Calculated properties

compound, space group, theory, remark, result
Ag2 Br6 Sn1, "Fm-3m, cubic", DFT-PBEsol, without LO-TO splitting, highest Γ-point phonon frequency 231 cm⁻¹
As1 Ba1 Mn1 P1, "I4/mmm, tetragonal", DFT-PBE, -, net magnetization 0.00 μB per atom